First-principles data

* cubic intermetallic IrMo7 (Fm-3m): SevenNet-0 (machine-learned potential) E_f -0.02 eV per atom
* rhombohedral Sn2SSe (R3m): optPBE-vdW E_f -0.47 eV per atom
* rhombohedral lithium aluminum oxide (LiAlO2) (R3m): PBEsol E_f -2.53 eV per atom [experiment: LiAlO2 (phase not stated): formation enthalpy -1188.7 kJ/mol (298 K)]
* hexagonal intermetallic TiPtGa (P6_3/mmc): r²SCAN E_f -0.90 eV per atom
* monoclinic platinum bismuth antimonide (Pt16BiSb) (C2/m): LDA (remark: doubtful: it includes the strain energy of another functional's geometry) E_f -0.03 eV per atom
* orthorhombic Li2GeSe3 (Imm2): LDA (remark: doubtful: it includes the strain energy of another functional's geometry) E_f -0.74 eV per atom
* trigonal AlInB2N4 (P3m1): MACE-MPA-0 (machine-learned potential) E_f -0.44 eV per atom
* Mn2Cu3 (I4/mmm): PBEsol (remark: not the ground state) E_f 0.21 eV per atom
* BaSeI (Immm): r²SCAN E_f -1.94 eV per atom
* orthorhombic intermetallic Ca4Pt4AlCd (Pmmm): MS-B86bl (remark: doubtful: it includes the strain energy of another functional's geometry) E_f -0.82 eV per atom
* AgInAl5 (P4/mmm): r²SCAN E_f 0.13 eV per atom
* monoclinic ZnAg2SiSSe3 (Cc): PET-OMAD-S (machine-learned potential) E_f -0.37 eV per atom